CsCaHF2 (space group P4/mmm), Ba substituting for Cs, 1 in 8
functional: GGA-PBEsol
remark: doubtful
M_tot per cell: 0.335 μ_B
maximum spin magnetic moment on a single atom: 0.024 μ_B

YGe₂NbO₈ (space group #119), Bi at the Ge position (BiGe) (site 1 of 2), 1 in 6
functional: WC
remark: doubtful
M_tot per cell: 0.110 μ_B
maximum spin magnetic moment on a single atom: 0.018 μ_B

NiHgF6 (space group R-3), neutral Ni vacancy, 32-atom cell
functional: r²SCAN
M_tot per cell: 2 μ_B
maximum spin magnetic moment on a single atom: 0.181 μ_B

VCaRbCl₆ (space group #149), neutral interstitial Ca (Caᵢ), 27-atom cell
functional: r²SCAN
M_tot per cell: 8 μ_B
maximum spin magnetic moment on a single atom: 2.403 μ_B

scheelite-type BaMoO4 (space group I41/a), Mn substituting for Mo, 1 in 4
functional: GGA-PBEsol
M_tot per cell: 1 μ_B
maximum spin magnetic moment on a single atom: 0.720 μ_B

GdInO3 (space group P63cm), Ge substituting for In, 1 in 6
functional: GGA-PBEsol
remark: doubtful
M_tot per cell: 41.94 μ_B
maximum spin magnetic moment on a single atom: 6.858 μ_B

GaAl6P6As (space group R3m), neutral P vacancy (site 2 of 6), 42-atom cell
functional: r2SCAN+D4
remark: doubtful: the moment doesn't fit the electron count, so bands are partly filled on this k-mesh
M_tot per cell: 0.875 μ_B
maximum spin magnetic moment on a single atom: 0.095 μ_B

CuBaPS₄ (space group #82), Co at the Cu position (CoCu), 1 in 4
functional: r²SCAN
M_tot per cell: 2 μ_B
maximum spin magnetic moment on a single atom: 1.836 μ_B

TiZr₂GeO₈ (space group #82), neutral interstitial Zr (Zrᵢ), 24-atom cell
functional: r2SCAN+D3(BJ)
M_tot per cell: 0.000 μ_B
maximum spin magnetic moment on a single atom: 0.732 μ_B

wolframite-type VInO₄ (space group #13), Hf at the vanadium position (Hf(V)), 1 in 4
functional: N12
M_tot per cell: 0.998 μ_B
maximum spin magnetic moment on a single atom: 0.410 μ_B

Na₃TeH (space group #221), As at the Te position (AsTe), 1 in 8
functional: r2SCAN+rVV10
M_tot per cell: 1 μ_B
maximum spin magnetic moment on a single atom: 0.606 μ_B

B1 AlN, Au at the Al position (AuAl), 1 in 16
functional: GGA-PBEsol
M_tot per cell: 2 μ_B
maximum spin magnetic moment on a single atom: 0.743 μ_B

spinel Mg₂GeO₄, B at the Ge position (BGe), 1 in 8
functional: HSE
M_tot per cell: 1 μ_B
maximum spin magnetic moment on a single atom: 0.205 μ_B

alpha-PbO2-type SnO₂ (space group #60), Au at the Sn position (AuSn), 12.5% Au
functional: PBEsol+SOC
M_tot per cell: 0.988 μ_B
maximum spin magnetic moment on a single atom: 0.384 μ_B
largest orbital moment magnitude on any atom: 0.176 μ_B

ordered Mg₀.₅Cd₀.₅Te (space group #31), neutral Mg vacancy (VMg), 32-atom cell
functional: HSE
M_tot per cell: 2 μ_B
maximum spin magnetic moment on a single atom: 0.297 μ_B

Ni3Se4O10Cl2 (space group C2/m), Ga substituting for Se, 1 in 8
functional: r2SCAN+rVV10
remark: not the ground state
M_tot per cell: 11 μ_B
maximum spin magnetic moment on a single atom: 1.664 μ_B